Computed values

| compound | symmetry | system | method | calculated smallest direct gap [eV] |
|---|---|---|---|---|
| SnMg₃Se₂Te₂ | R3m, No. 160 | -1.2% biaxial strain in the (11-20) plane | HSE06 | 1.679 |
| LaOH | F-43m, No. 216 | - | HSE06 | 5.016 |
| Cu6Si2O7 | C2/m | - | GW (G0W0 from r²SCAN) | 1.265 |
| Cu₄HfZrSe₆ (copper hafnium zirconium selenide) | Pm, No. 6 | -1.6% uniaxial strain along [010] | rev-vdW-DF2 | 0.227 |